Calculated properties

| Crystal | Space group | Case | Functional | Result |
|---|---|---|---|---|
| Al3AsSb2 | P-4m2 | +2.25% uniaxial strain along [001] | DFT-PBE | length of lattice vector a 4.264 Å; cell length c 18.58 Å; D$_{calc}$ 3.928 g cm⁻³; average nearest-neighbour interatomic distance 2.614 Å; smallest first-neighbour distance of arsenic 2.548 Å; largest As–ligand distance in the first coordination shell 2.549 Å |
| RbKNi$_{2}$F$_{6}$ | P4/mmm, no. 123 | - | PBE+U | length of lattice vector a 5.793 Å; cell length c 4.092 Å |
| TiNi3GeSi3 | Pm | - | DFT-PBE | length of lattice vector a 5.688 Å; lattice parameter b 3.046 Å; cell length c 6.264 Å; D$_{calc}$ 5.828 g cm⁻³; average nearest-neighbour interatomic distance 2.377 Å; β (conventional cell) 90.94 ° |
| MgCd$_{3}$Zn$_{4}$O$_{8}$ | Pm, no. 6 | +2.25% axial strain in the [001] direction | DFT-PBEsol | length of lattice vector a 5.771 Å; lattice parameter b 3.321 Å; cell length c 11.24 Å; D$_{calc}$ 5.791 g cm⁻³; average nearest-neighbour interatomic distance 2.020 Å; smallest first-neighbour distance of oxygen 1.948 Å |